First-principles data

Calculations on the (0001) I2 intrinsic stacking fault in OZn in P6$_{3}$mc, no. 186 (2% biaxial tensile strain in the plane) with r2SCAN (remark: not checked against measurements) yield a fault energy per unit area of 102 mJ/m². Calculations on the twin lamella with a thickness of 3d (d = interplanar spacing) on (111) in AsB in F$\bar{4}$3m, no. 216 (for the two interfaces together) with PBEsol on r²SCAN geometries (remark: not checked against measurements) yield a fault energy per unit area of 0.8 mJ/m². With r2SCAN, we obtain for the single Shockley fault with Zhdanov notation (3,1) on (0001) in CSi in P6$_{3}$mc, no. 186 (p-type 4H, Zhdanov symbol counted toward the Si-face, p = 2×10²⁰ cm⁻³ free carriers) (remark: not checked against measurements) a fault energy per unit area of 14.8 mJ/m². Calculations on the antiphase boundary on (110) in GaAs in F-43m (after sliding sideways from the ideal structure, with 10×10²⁰ free electrons per cm³) with LDA on r²SCAN geometries (remark: not checked against measurements) yield a fault energy per unit area of 399 mJ/m².